Relaxed structures from a DFT study of Mn on Mo's site beside an adatom of H in free-standing monolayer 2H-MoSe2

They can include metastable forms and reference structures, such as a clean host or a free molecule. Learned potentials proposed many of the starting structures, and made any amorphous part.

A slab (HMnMo35Se72, charge -1, net moment 3 μB), relaxed in HSE06:
109
Lattice="19.6876 0 0 -9.8438 17.05 0 0 0 19" pbc="T T F"
Se 3.294 1.902 7.68
Se 6.583 1.894 7.684
Se 9.859 1.893 7.708
Se 13.133 1.881 7.747
Se 0.007 1.982 7.672
Se 8.215 4.743 7.701
Se 11.494 4.734 7.719
Se 14.769 4.724 7.735
Se -1.653 4.753 7.703
Se 1.649 4.798 7.663
Se 4.932 4.754 7.684
Se -3.286 7.58 7.712
Se -0.004 7.594 7.701
Se 3.286 7.601 7.695
Se 6.57 7.591 7.707
Se 9.847 7.586 7.719
Se 13.125 7.578 7.72
Se -4.922 10.414 7.712
Se -1.639 10.42 7.705
Se 1.642 10.429 7.708
Se 4.918 10.43 7.723
Se 8.196 10.432 7.747
Se 11.476 10.428 7.735
Se -6.554 13.242 7.704
Se -3.269 13.249 7.701
Se 0.009 13.257 7.708
Se -8.125 16.065 7.672
Se -4.864 16.078 7.663
Se -1.618 16.094 7.695
Se 1.648 16.094 7.723
Se 16.394 1.849 7.786
Se 3.293 13.268 7.751
Se 6.559 13.274 7.777
Se 9.798 13.272 7.786
Se 4.931 16.093 7.777
Se 8.305 16.161 8.03
Mn 0.356 0.206 9.245
Mo 8.21 2.842 9.344
Mo 1.664 2.933 9.311
Mo 4.938 2.851 9.321
Mo 0.008 5.701 9.346
Mo 3.285 5.705 9.335
Mo 6.566 5.688 9.344
Mo -4.903 14.207 9.347
Mo -6.472 17.024 9.311
Mo -3.26 17.042 9.335
Mo 11.481 2.842 9.372
Mo 14.758 2.845 9.403
Mo 18.007 2.9 9.377
Mo -3.275 5.699 9.37
Mo 9.848 5.685 9.36
Mo 13.127 5.687 9.372
Mo -4.919 8.527 9.366
Mo -1.643 8.532 9.356
Mo 1.64 8.534 9.351
Mo 4.919 8.525 9.358
Mo 8.202 8.522 9.372
Mo 11.489 8.524 9.372
Mo -6.546 11.363 9.371
Mo -3.276 11.361 9.356
Mo -0.003 11.365 9.359
Mo 3.27 11.356 9.377
Mo 6.533 11.352 9.4
Mo 9.843 11.358 9.403
Mo 11.514 14.144 9.377
Mo -1.633 14.203 9.351
Mo 1.626 14.203 9.378
Mo 4.907 14.199 9.434
Mo -0.001 17.047 9.359
Mo 3.254 17.031 9.4
Mo 8.148 14.118 9.505
Mo 6.457 17.046 9.505
Se 3.288 1.898 10.942
Se 0.036 1.929 10.956
Se 6.562 1.896 10.981
Se 9.832 1.895 11.008
Se 13.103 1.897 11.037
Se 4.923 4.734 10.981
Se 8.2 4.734 10.997
Se 11.481 4.74 11.016
Se -1.626 4.771 11.025
Se 1.655 4.767 10.998
Se 14.767 4.756 11.028
Se -3.276 7.589 11.016
Se 0.002 7.586 11
Se 3.278 7.578 10.999
Se 6.557 7.567 11.008
Se 9.846 7.573 11.016
Se 13.13 7.58 11.019
Se -4.909 10.418 11.017
Se -1.641 10.419 11.009
Se 1.625 10.41 11.015
Se 4.894 10.389 11.031
Se 8.195 10.399 11.037
Se 11.502 10.41 11.028
Se 3.242 13.238 11.042
Se -6.525 13.256 11.025
Se -3.273 13.259 11
Se -0.015 13.252 11.015
Se -8.156 16.117 10.957
Se -4.888 16.099 10.998
Se -1.642 16.1 10.999
Se 1.601 16.094 11.032
Se 16.403 1.941 11.071
Se 6.491 13.175 11.115
Se 9.883 13.234 11.071
Se 4.812 16.083 11.115
H 9.207 16.681 11.185
Se 7.921 15.94 11.337

A slab (HMnMo35Se72, charge -1, net moment 5 μB), relaxed in HSE06:
109
Lattice="19.6876 0 0 -9.8438 17.05 0 0 0 19" pbc="T T F"
Se 3.316 1.909 7.204
Se 6.591 1.894 7.231
Se 0.003 1.994 7.209
Se 8.218 4.74 7.248
Se -1.65 4.823 7.192
Se 1.655 4.801 7.205
Se 4.936 4.756 7.231
Se 0 7.61 7.241
Se 3.285 7.601 7.239
Se -1.643 10.425 7.25
Se -6.544 13.232 7.24
Se -3.27 13.249 7.246
Se -8.094 16.035 7.156
Se -4.865 16.082 7.211
Se -1.622 16.093 7.243
Se 16.432 1.827 7.348
Se 9.861 1.89 7.255
Se 13.139 1.875 7.285
Se 11.497 4.728 7.266
Se 14.773 4.719 7.269
Se -3.291 7.594 7.256
Se 6.569 7.586 7.254
Se 9.847 7.58 7.264
Se 13.126 7.574 7.262
Se -4.922 10.415 7.256
Se 1.635 10.428 7.254
Se 4.911 10.417 7.267
Se 8.192 10.423 7.287
Se 11.478 10.419 7.274
Se 3.271 13.249 7.29
Se 0.001 13.255 7.256
Se 6.538 13.25 7.308
Se 9.801 13.263 7.313
Se 1.633 16.091 7.273
Se 4.872 16.056 7.275
Se 8.268 16.153 7.584
Mn 0.429 0.171 8.751
Mo 1.693 2.92 8.841
Mo -6.479 17.048 8.844
Mo 8.216 2.842 8.893
Mo 11.489 2.832 8.917
Mo 14.762 2.843 8.934
Mo 4.942 2.85 8.865
Mo -1.624 3.016 8.883
Mo -3.273 5.703 8.905
Mo -0.001 5.716 8.881
Mo 3.285 5.708 8.879
Mo 6.57 5.686 8.892
Mo 9.851 5.681 8.907
Mo 13.136 5.683 8.914
Mo -4.924 8.53 8.91
Mo -1.642 8.539 8.9
Mo 1.641 8.536 8.897
Mo 4.917 8.52 8.906
Mo 8.203 8.517 8.917
Mo 11.49 8.518 8.915
Mo 3.263 11.347 8.923
Mo 6.525 11.341 8.941
Mo -6.547 11.36 8.912
Mo -3.279 11.362 8.904
Mo -0.008 11.365 8.908
Mo 9.844 11.351 8.937
Mo -8.163 14.147 8.901
Mo -4.905 14.204 8.888
Mo -1.638 14.203 8.901
Mo 1.618 14.195 8.925
Mo -3.259 17.043 8.883
Mo -0.009 17.046 8.908
Mo 3.251 17.025 8.944
Mo 8.133 14.09 9.024
Mo 4.882 14.185 8.968
Mo 6.378 16.946 9.016
Se 0.011 1.89 10.435
Se 3.295 1.901 10.491
Se 6.564 1.896 10.528
Se 16.456 1.907 10.544
Se 4.923 4.734 10.525
Se 8.204 4.732 10.546
Se 1.65 4.757 10.529
Se 0.004 7.592 10.543
Se 3.276 7.574 10.548
Se -3.28 13.26 10.548
Se -8.172 16.114 10.495
Se -4.903 16.105 10.533
Se 9.837 1.894 10.557
Se 13.121 1.895 10.578
Se 11.489 4.734 10.558
Se 14.778 4.744 10.566
Se -1.622 4.81 10.588
Se -3.281 7.593 10.555
Se 6.559 7.564 10.554
Se 9.848 7.569 10.561
Se 13.131 7.575 10.563
Se -4.914 10.419 10.563
Se -1.646 10.42 10.558
Se 1.62 10.408 10.564
Se 4.891 10.382 10.578
Se 8.196 10.397 10.576
Se 11.499 10.407 10.568
Se 3.232 13.225 10.588
Se 6.487 13.174 10.643
Se 9.885 13.233 10.594
Se -6.532 13.257 10.562
Se -0.022 13.25 10.566
Se -1.649 16.099 10.551
Se 1.593 16.091 10.576
Se 8.108 16.035 10.686
Se 4.787 16.05 10.675
H 7.314 15.553 11.844

A slab (HMnMo35Se72, charge -1, net moment 5 μB), relaxed in HSE06:
109
Lattice="19.6876 0 0 -9.8438 17.05 0 0 0 19" pbc="T T F"
Se -8.1 16.042 7.636
Se 3.32 1.91 7.669
Se 6.596 1.897 7.692
Se 9.869 1.894 7.718
Se 0.003 1.987 7.687
Se 8.225 4.744 7.709
Se 11.504 4.731 7.733
Se 14.779 4.713 7.743
Se -1.649 4.819 7.66
Se 1.657 4.8 7.667
Se 4.942 4.759 7.69
Se -3.291 7.593 7.722
Se 0 7.611 7.703
Se 3.289 7.604 7.697
Se 6.576 7.592 7.716
Se 9.853 7.585 7.73
Se 13.129 7.575 7.731
Se -4.924 10.418 7.723
Se -1.644 10.427 7.712
Se 1.636 10.431 7.715
Se 4.915 10.423 7.731
Se 11.477 10.428 7.747
Se -6.55 13.238 7.714
Se -3.272 13.253 7.711
Se 0.001 13.258 7.718
Se -4.867 16.086 7.678
Se -1.621 16.096 7.704
Se 1.637 16.093 7.738
Se 16.439 1.812 7.835
Se 13.149 1.877 7.758
Se 8.198 10.433 7.759
Se 3.276 13.253 7.76
Se 6.544 13.262 7.794
Se 9.792 13.279 7.805
Se 4.883 16.056 7.761
Se 8.262 16.149 8.078
Mn 0.422 0.168 9.235
Mo 3.368 0.006 9.315
Mo 1.703 2.924 9.307
Mo 4.948 2.855 9.327
Mo 0.003 5.718 9.345
Mo 3.29 5.712 9.338
Mo -3.257 17.047 9.345
Mo 9.836 -0.001 9.37
Mo 8.221 2.846 9.354
Mo 11.494 2.835 9.384
Mo 14.771 2.838 9.412
Mo -1.621 3.019 9.356
Mo -3.269 5.705 9.374
Mo 6.576 5.69 9.352
Mo 9.855 5.684 9.371
Mo 13.141 5.683 9.383
Mo -4.922 8.532 9.377
Mo -1.641 8.54 9.363
Mo 1.643 8.537 9.356
Mo 4.919 8.521 9.366
Mo 8.207 8.521 9.383
Mo 11.493 8.522 9.384
Mo 3.262 11.347 9.387
Mo 6.525 11.341 9.412
Mo -6.546 11.364 9.384
Mo -3.278 11.365 9.368
Mo -0.008 11.366 9.369
Mo 9.846 11.358 9.415
Mo -8.161 14.155 9.383
Mo -4.905 14.207 9.356
Mo -1.638 14.206 9.363
Mo 1.616 14.196 9.39
Mo 4.879 14.184 9.449
Mo 3.25 17.027 9.415
Mo 8.128 14.099 9.527
Mo 6.385 16.939 9.515
Se 0.026 1.921 10.915
Se 3.306 1.91 10.958
Se 6.57 1.901 10.989
Se 9.839 1.896 11.02
Se 16.471 1.903 11.029
Se 4.928 4.74 10.985
Se 8.207 4.736 11.008
Se 11.492 4.737 11.026
Se 14.784 4.746 11.037
Se 1.659 4.765 10.991
Se -3.276 7.596 11.021
Se 0.008 7.595 11.004
Se 3.278 7.576 11.007
Se 6.561 7.566 11.016
Se 9.85 7.571 11.028
Se 13.135 7.577 11.032
Se -4.91 10.421 11.03
Se -1.644 10.422 11.02
Se 1.619 10.407 11.025
Se 4.888 10.378 11.042
Se 8.197 10.397 11.047
Se 11.503 10.409 11.041
Se -6.524 13.258 11.036
Se -3.277 13.263 11.012
Se -0.025 13.251 11.028
Se -8.153 16.116 10.979
Se -4.896 16.111 10.999
Se -1.648 16.102 11.013
Se 1.587 16.092 11.042
Se 13.122 1.896 11.051
Se -1.617 4.817 11.057
Se 3.222 13.22 11.058
Se 6.469 13.153 11.131
Se 9.887 13.238 11.08
Se 4.76 16.048 11.158
H 9.114 16.704 11.153
Se 7.881 15.897 11.364

A slab (HMnMo35Se72, charge -1, net moment 1 μB), relaxed in HSE06:
109
Lattice="19.6876 0 0 -9.8438 17.05 0 0 0 19" pbc="T T F"
Se 3.298 1.903 7.217
Se 6.585 1.894 7.23
Se 0.035 2.046 7.161
Se 8.221 4.735 7.248
Se -1.642 4.829 7.189
Se 1.662 4.836 7.193
Se 4.938 4.755 7.226
Se -3.289 7.599 7.25
Se 0.001 7.63 7.232
Se 3.292 7.613 7.237
Se -1.645 10.436 7.246
Se -6.564 13.242 7.244
Se -3.277 13.255 7.246
Se -8.14 16.061 7.191
Se -4.872 16.079 7.203
Se -1.627 16.097 7.246
Se 16.445 1.815 7.346
Se 9.864 1.888 7.255
Se 13.149 1.87 7.288
Se 11.503 4.722 7.265
Se 14.782 4.712 7.265
Se 6.573 7.584 7.252
Se 9.851 7.573 7.261
Se 13.13 7.569 7.258
Se -4.926 10.421 7.252
Se 1.637 10.44 7.252
Se 4.916 10.426 7.266
Se 8.194 10.416 7.286
Se 11.479 10.413 7.273
Se 9.796 13.245 7.307
Se 0 13.264 7.256
Se 3.277 13.255 7.292
Se 6.553 13.26 7.321
Se 1.639 16.093 7.277
Se 4.886 16.054 7.283
Se 8.289 16.152 7.569
Mn 0.348 0.256 8.733
Mo 1.663 2.964 8.834
Mo -6.493 17.012 8.845
Mo 8.215 2.838 8.893
Mo 11.494 2.829 8.917
Mo 14.775 2.838 8.931
Mo 4.939 2.852 8.862
Mo -1.601 3.01 8.874
Mo -3.269 5.706 8.897
Mo 0.01 5.741 8.872
Mo 3.294 5.717 8.875
Mo 6.571 5.683 8.89
Mo 9.856 5.676 8.905
Mo 13.144 5.678 8.909
Mo -4.923 8.533 8.904
Mo -1.642 8.548 8.894
Mo 1.642 8.548 8.893
Mo 4.924 8.526 8.903
Mo 8.207 8.51 8.915
Mo 11.493 8.511 8.912
Mo 6.532 11.34 8.941
Mo 9.844 11.341 8.938
Mo -6.552 11.363 8.91
Mo -3.285 11.368 8.9
Mo -0.009 11.373 8.905
Mo 3.266 11.352 8.923
Mo 11.483 14.139 8.904
Mo -4.915 14.211 8.888
Mo -1.643 14.207 8.901
Mo 1.62 14.198 8.927
Mo -3.273 17.045 8.883
Mo -0.009 17.048 8.91
Mo 3.26 17.023 8.948
Mo 8.168 14.091 9.033
Mo 4.887 14.184 8.974
Mo 6.393 16.935 9.03
Se 0.037 1.936 10.456
Se 3.272 1.898 10.47
Se 6.557 1.898 10.527
Se 16.477 1.91 10.544
Se 4.923 4.733 10.524
Se 8.206 4.73 10.544
Se 1.653 4.79 10.529
Se -3.278 7.595 10.548
Se 0.004 7.608 10.54
Se 3.28 7.585 10.543
Se -3.288 13.264 10.546
Se -8.228 16.14 10.455
Se -4.912 16.102 10.541
Se -1.655 16.103 10.549
Se 9.84 1.894 10.557
Se 13.133 1.894 10.578
Se 11.497 4.731 10.556
Se 14.79 4.74 10.56
Se -1.614 4.817 10.571
Se 6.561 7.562 10.552
Se 9.853 7.563 10.56
Se 13.137 7.57 10.559
Se -4.917 10.422 10.559
Se -1.649 10.427 10.553
Se 1.621 10.416 10.562
Se 4.896 10.387 10.578
Se 8.197 10.387 10.577
Se 11.503 10.398 10.566
Se 3.234 13.226 10.592
Se 6.501 13.175 10.639
Se 9.885 13.21 10.609
Se -6.548 13.264 10.558
Se -0.025 13.256 10.566
Se 1.597 16.093 10.578
Se 4.795 16.045 10.685
Se 8.121 16.024 10.733
H 7.273 15.514 11.839

A slab (HMnMo35Se72, charge -2, net moment 4 μB), relaxed in r2SCAN+rVV10:
109
Lattice="19.822 0 0 -9.911 17.1663 0 0 0 19" pbc="T T F"
Se 3.321 1.916 7.22
Se 6.623 1.903 7.237
Se -0.004 1.995 7.199
Se -1.663 4.799 7.24
Se 1.656 4.819 7.213
Se 4.961 4.783 7.237
Se 3.302 7.648 7.246
Se -6.586 13.325 7.24
Se -8.184 16.164 7.199
Se -4.908 16.19 7.213
Se -1.635 16.2 7.246
Se 9.922 1.902 7.258
Se 13.22 1.893 7.286
Se 16.509 1.868 7.308
Se 8.266 4.771 7.253
Se 11.57 4.764 7.268
Se 14.87 4.759 7.277
Se -3.307 7.635 7.261
Se -0.005 7.647 7.251
Se 6.609 7.64 7.258
Se 9.912 7.636 7.268
Se 13.216 7.629 7.268
Se -4.951 10.483 7.261
Se -1.651 10.49 7.255
Se 1.648 10.497 7.258
Se 4.945 10.494 7.268
Se 8.25 10.501 7.286
Se 11.558 10.497 7.277
Se -3.29 13.337 7.251
Se 0.004 13.344 7.258
Se 3.302 13.35 7.287
Se 6.59 13.351 7.296
Se 9.873 13.362 7.308
Se 1.651 16.201 7.268
Se 4.947 16.196 7.296
Se 8.318 16.246 7.524
Mn 0.359 0.206 8.776
Mo -1.688 2.927 8.905
Mo 1.693 2.938 8.863
Mo 4.967 2.866 8.88
Mo 8.264 2.858 8.903
Mo 11.56 2.857 8.925
Mo 14.863 2.861 8.943
Mo -3.295 5.74 8.922
Mo 0.002 5.74 8.899
Mo 3.299 5.743 8.894
Mo 6.607 5.726 8.903
Mo 9.912 5.722 8.917
Mo 13.217 5.724 8.925
Mo -4.951 8.585 8.922
Mo -1.654 8.591 8.914
Mo 1.649 8.591 8.91
Mo 4.947 8.582 8.915
Mo 8.255 8.581 8.925
Mo 11.566 8.583 8.925
Mo -6.587 11.442 8.922
Mo -3.297 11.437 8.914
Mo -0.004 11.441 8.917
Mo 3.288 11.433 8.93
Mo 6.573 11.431 8.945
Mo 9.91 11.44 8.943
Mo -8.219 14.239 8.905
Mo -4.938 14.297 8.899
Mo -1.645 14.297 8.91
Mo 1.635 14.296 8.93
Mo 3.276 17.141 8.945
Mo -6.519 17.162 8.863
Mo -3.287 17.151 8.894
Mo -0.004 17.158 8.915
Mo 8.196 14.205 9.01
Mo 4.933 14.292 8.964
Mo 6.489 17.16 9.01
Se 0.018 1.897 10.48
Se 3.308 1.909 10.515
Se 6.603 1.903 10.545
Se 4.951 4.765 10.545
Se -8.258 16.232 10.48
Se 9.901 1.904 10.57
Se 13.202 1.905 10.589
Se 16.527 1.939 10.6
Se -1.638 4.793 10.58
Se 1.658 4.784 10.557
Se 8.253 4.764 10.561
Se 11.561 4.768 10.576
Se 14.871 4.781 10.582
Se -3.299 7.638 10.579
Se 0.001 7.634 10.564
Se 3.296 7.627 10.566
Se 6.6 7.621 10.569
Se 9.91 7.626 10.576
Se 13.218 7.631 10.579
Se -4.945 10.489 10.579
Se -1.652 10.489 10.575
Se 1.637 10.482 10.579
Se 4.929 10.465 10.59
Se 8.251 10.479 10.589
Se 11.577 10.487 10.582
Se -3.299 13.349 10.564
Se -0.014 13.342 10.579
Se 3.269 13.331 10.596
Se 6.547 13.286 10.646
Se 9.944 13.342 10.601
Se -6.579 13.35 10.579
Se -4.938 16.209 10.557
Se -1.657 16.206 10.566
Se 1.617 16.201 10.59
Se 4.869 16.191 10.646
Se 8.193 16.174 10.684
H 7.34 15.68 11.801

A slab (HMnMo35Se72, charge -2, net moment 4 μB), relaxed in r2SCAN+rVV10:
109
Lattice="19.822 0 0 -9.911 17.1663 0 0 0 19" pbc="T T F"
Se 3.323 1.917 7.681
Se 6.626 1.905 7.691
Se 9.926 1.903 7.713
Se 13.227 1.892 7.749
Se -0.002 1.986 7.674
Se -1.662 4.792 7.702
Se 1.657 4.816 7.672
Se 4.964 4.784 7.691
Se 8.27 4.774 7.707
Se 11.574 4.765 7.724
Se 14.874 4.754 7.738
Se -3.307 7.633 7.716
Se -0.005 7.644 7.705
Se 3.304 7.649 7.699
Se 6.612 7.643 7.713
Se 9.914 7.639 7.724
Se 13.216 7.63 7.726
Se -4.953 10.484 7.716
Se -1.652 10.49 7.708
Se 1.649 10.497 7.711
Se 4.947 10.497 7.725
Se 8.253 10.508 7.749
Se 11.555 10.503 7.738
Se -6.591 13.329 7.701
Se -3.293 13.339 7.705
Se 0.004 13.344 7.711
Se 3.305 13.351 7.75
Se -8.191 16.17 7.673
Se -4.911 16.193 7.671
Se -1.635 16.202 7.699
Se 1.654 16.2 7.724
Se 16.516 1.854 7.785
Se 6.592 13.358 7.77
Se 9.864 13.375 7.785
Se 4.954 16.194 7.77
Se 8.314 16.243 8.01
Mo 3.394 0 9.326
Mn 0.351 0.202 9.258
Mo 1.698 2.938 9.327
Mo 4.971 2.869 9.337
Mo 3.303 5.744 9.348
Mo -3.284 17.153 9.348
Mo -1.683 2.928 9.375
Mo 8.267 2.86 9.357
Mo 11.563 2.858 9.382
Mo 14.868 2.86 9.41
Mo -3.293 5.74 9.381
Mo 0.003 5.739 9.357
Mo 6.611 5.728 9.357
Mo 9.915 5.724 9.372
Mo 13.219 5.724 9.383
Mo -4.95 8.586 9.377
Mo -1.653 8.591 9.368
Mo 1.649 8.591 9.363
Mo 4.948 8.582 9.369
Mo 8.257 8.583 9.382
Mo 11.567 8.585 9.383
Mo -6.586 11.443 9.381
Mo -3.297 11.438 9.368
Mo -0.005 11.44 9.37
Mo 3.286 11.431 9.386
Mo 6.57 11.43 9.407
Mo 9.912 11.445 9.41
Mo -8.216 14.243 9.375
Mo -4.938 14.298 9.357
Mo -1.646 14.297 9.363
Mo 1.632 14.296 9.386
Mo 4.93 14.29 9.435
Mo 3.273 17.14 9.407
Mo -0.004 17.159 9.369
Mo 8.189 14.209 9.497
Mo 6.49 17.152 9.497
Se 0.025 1.927 10.958
Se 3.318 1.915 10.977
Se 6.608 1.905 11
Se 9.902 1.904 11.024
Se -1.637 4.8 11.042
Se 1.664 4.79 11.015
Se 4.955 4.769 11
Se 8.256 4.765 11.015
Se 11.562 4.769 11.032
Se 14.873 4.783 11.044
Se -3.297 7.641 11.035
Se 0.002 7.635 11.019
Se 3.297 7.627 11.019
Se 6.601 7.622 11.024
Se 9.912 7.627 11.032
Se 13.22 7.632 11.036
Se -4.942 10.489 11.035
Se -1.653 10.489 11.029
Se 1.634 10.48 11.033
Se 4.924 10.46 11.048
Se 11.58 10.487 11.044
Se -6.572 13.348 11.042
Se -3.297 13.349 11.019
Se -0.018 13.34 11.033
Se -8.229 16.223 10.958
Se -4.93 16.211 11.014
Se -1.656 16.206 11.019
Se 1.61 16.199 11.048
Se 13.201 1.906 11.05
Se 16.53 1.937 11.073
Se 8.252 10.478 11.05
Se 3.26 13.325 11.057
Se 6.53 13.267 11.123
Se 9.944 13.346 11.073
Se 4.844 16.186 11.123
H 9.267 16.795 11.112
Se 7.981 16.051 11.329

A slab (HMnMo35Se72, charge -2, net moment 2 μB), relaxed in r2SCAN+rVV10:
109
Lattice="19.822 0 0 -9.911 17.1663 0 0 0 19" pbc="T T F"
Se 3.276 1.89 7.234
Se 6.607 1.894 7.231
Se -0.035 2.029 7.173
Se -1.674 4.812 7.24
Se 4.945 4.773 7.231
Se 1.645 4.857 7.189
Se -0.006 7.663 7.249
Se 3.306 7.659 7.247
Se -6.58 13.309 7.241
Se -3.277 13.328 7.249
Se -8.169 16.12 7.171
Se -4.881 16.161 7.189
Se -1.624 16.198 7.247
Se 9.915 1.899 7.259
Se 13.212 1.895 7.291
Se 16.489 1.876 7.31
Se 8.256 4.765 7.254
Se 11.562 4.763 7.269
Se 14.862 4.763 7.281
Se -3.309 7.641 7.263
Se 6.604 7.635 7.259
Se 9.907 7.629 7.269
Se 13.212 7.627 7.271
Se -4.947 10.479 7.263
Se -1.641 10.496 7.257
Se 1.661 10.508 7.26
Se 4.958 10.507 7.272
Se 8.248 10.492 7.291
Se 11.557 10.487 7.281
Se 0.021 13.349 7.26
Se 9.87 13.339 7.31
Se 3.328 13.364 7.298
Se 6.626 13.376 7.322
Se 1.668 16.205 7.272
Se 4.986 16.214 7.321
Se 8.446 16.319 7.62
Mn 0.519 0.296 8.727
Mo 1.611 2.992 8.844
Mo -6.513 17.063 8.844
Mo 8.247 2.849 8.9
Mo 4.948 2.856 8.868
Mo 11.55 2.858 8.928
Mo 18.096 2.935 8.906
Mo -3.3 5.747 8.924
Mo 3.294 5.744 8.888
Mo 6.592 5.716 8.9
Mo 9.905 5.717 8.917
Mo 13.207 5.723 8.927
Mo 0.001 5.756 8.895
Mo -4.954 8.583 8.925
Mo -1.654 8.599 8.916
Mo 1.651 8.6 8.909
Mo 4.95 8.59 8.916
Mo 8.251 8.571 8.928
Mo 11.561 8.574 8.927
Mo -6.583 11.433 8.924
Mo -3.29 11.433 8.916
Mo 0.007 11.447 8.919
Mo 3.302 11.442 8.934
Mo 11.589 14.203 8.906
Mo -4.925 14.288 8.895
Mo -1.636 14.294 8.909
Mo 1.65 14.304 8.934
Mo -3.288 17.145 8.888
Mo 0.004 17.156 8.916
Mo 16.436 0.029 9.039
Mo 14.849 2.866 8.95
Mo 6.586 11.438 8.952
Mo 9.908 11.424 8.95
Mo 8.246 14.218 9.039
Mo 4.959 14.306 8.979
Mo 3.289 17.149 8.952
Se -0.007 1.898 10.459
Se 3.258 1.879 10.465
Se 6.578 1.896 10.538
Se 4.932 4.747 10.538
Se -8.27 16.209 10.46
Se 9.889 1.902 10.569
Se 13.19 1.91 10.596
Se 16.509 1.966 10.62
Se -1.641 4.806 10.578
Se 1.646 4.804 10.563
Se 8.239 4.756 10.557
Se 11.551 4.767 10.579
Se 14.863 4.789 10.585
Se -3.299 7.643 10.581
Se 0.001 7.645 10.564
Se 3.298 7.63 10.561
Se 6.592 7.611 10.569
Se 9.905 7.618 10.579
Se 13.215 7.628 10.582
Se -4.94 10.486 10.581
Se -1.644 10.494 10.577
Se 1.647 10.489 10.581
Se 4.939 10.471 10.594
Se 8.25 10.465 10.596
Se 11.58 10.475 10.586
Se -6.569 13.341 10.577
Se -3.289 13.344 10.564
Se -0.003 13.347 10.581
Se 3.287 13.341 10.602
Se 9.959 13.311 10.621
Se -4.927 16.188 10.563
Se -1.654 16.206 10.561
Se 1.627 16.206 10.594
Se 6.573 13.296 10.655
Se 4.89 16.208 10.655
Se 8.223 16.191 10.736
H 7.348 15.686 11.829

A slab (HMnMo35Se72, charge -2, net moment 6 μB), relaxed in r2SCAN+rVV10:
109
Lattice="19.822 0 0 -9.911 17.1663 0 0 0 19" pbc="T T F"
Se 3.33 1.921 7.191
Se 6.63 1.904 7.223
Se -0.002 2.039 7.154
Se 1.661 4.834 7.193
Se 4.966 4.787 7.223
Se 8.271 4.769 7.242
Se -1.662 4.864 7.175
Se -3.313 7.646 7.249
Se -0.001 7.667 7.233
Se 3.305 7.652 7.233
Se -4.956 10.485 7.249
Se -1.655 10.496 7.242
Se 1.644 10.5 7.249
Se -6.588 13.319 7.227
Se -3.293 13.337 7.239
Se -8.175 16.15 7.162
Se -4.901 16.187 7.196
Se -1.636 16.2 7.235
Se 16.553 1.827 7.345
Se 9.927 1.899 7.251
Se 13.233 1.882 7.281
Se 14.878 4.746 7.265
Se 11.575 4.757 7.263
Se 6.612 7.638 7.25
Se 9.912 7.631 7.26
Se 13.216 7.624 7.258
Se 4.942 10.488 7.264
Se 8.247 10.498 7.286
Se 11.553 10.491 7.271
Se 0 13.345 7.25
Se 3.293 13.338 7.29
Se 6.577 13.341 7.302
Se 9.861 13.361 7.318
Se 1.646 16.197 7.271
Se 4.911 16.162 7.275
Se 8.324 16.249 7.587
Mn 0.413 0.214 8.725
Mo 1.694 2.94 8.829
Mo -6.518 17.164 8.834
Mo 11.57 2.847 8.919
Mo 4.969 2.867 8.862
Mo 8.267 2.858 8.893
Mo 14.868 2.855 8.935
Mo -1.64 3.056 8.876
Mo -3.292 5.744 8.906
Mo 3.302 5.747 8.878
Mo 6.613 5.722 8.893
Mo 9.915 5.718 8.908
Mo 13.228 5.717 8.914
Mo -0.002 5.759 8.877
Mo -4.955 8.589 8.911
Mo -1.655 8.598 8.901
Mo 1.651 8.596 8.898
Mo 4.947 8.575 8.908
Mo 8.257 8.574 8.92
Mo 11.566 8.575 8.917
Mo -6.589 11.44 8.913
Mo -3.302 11.437 8.904
Mo -0.012 11.443 8.909
Mo 3.281 11.421 8.928
Mo 6.563 11.421 8.946
Mo 9.91 11.432 8.942
Mo -8.211 14.233 8.9
Mo -4.943 14.294 8.886
Mo -1.65 14.298 8.901
Mo 1.626 14.289 8.929
Mo 3.275 17.137 8.949
Mo -3.289 17.153 8.88
Mo -0.012 17.157 8.91
Mo 8.173 14.18 9.03
Mo 4.915 14.276 8.976
Mo 6.417 17.052 9.029
Se -0.001 1.893 10.421
Se 3.305 1.909 10.489
Se 6.601 1.905 10.532
Se 1.656 4.783 10.53
Se 4.95 4.762 10.53
Se 0.003 7.645 10.55
Se -8.265 16.229 10.459
Se -4.946 16.213 10.538
Se 9.902 1.903 10.563
Se 13.215 1.904 10.588
Se 16.576 1.917 10.552
Se -1.631 4.848 10.597
Se 8.256 4.761 10.553
Se 11.568 4.764 10.565
Se 14.883 4.771 10.572
Se -3.303 7.645 10.563
Se 3.294 7.622 10.556
Se 6.6 7.614 10.562
Se 9.913 7.619 10.57
Se 13.221 7.625 10.57
Se 4.921 10.45 10.588
Se -4.948 10.49 10.57
Se -1.659 10.491 10.566
Se 1.627 10.478 10.573
Se 8.25 10.47 10.586
Se 11.579 10.479 10.576
Se -6.575 13.346 10.572
Se -0.027 13.339 10.575
Se 3.25 13.311 10.6
Se 9.949 13.334 10.598
Se -3.305 13.35 10.553
Se -1.667 16.207 10.558
Se 1.602 16.199 10.586
Se 6.525 13.259 10.661
Se 8.166 16.135 10.712
Se 4.816 16.154 10.695
H 7.337 15.642 11.846
